Formula; System; Method; Remark; Result
fcc Rh(111) / Rh2Si-terminated MnP-type RhSi(101) junction; listed from the bottom up, matched at 12:3 surface cells, strained by up to 2.4%, close-packed rows parallel; r²SCAN; an idealized interface; interface plane spacing, Rh (lower) / RhSi (upper) 2.15 Å
Mo((CH3)3CN)2Cl2 adsorbed on Mo(110) precovered with 11.4 Si per nm²; 1.75 nm² cell; optB88-vdW//rev-vdW-DF2; "the same calculation in rev-vdW-DF2 missed its lab check on clean surfaces; the surface itself rearranges; an adsorbed state may be short-lived; it may split as it lands; the clean surface was searched harder than the layer"; adsorption energy relative to that on the clean surface (positive = destabilized) 2.99 eV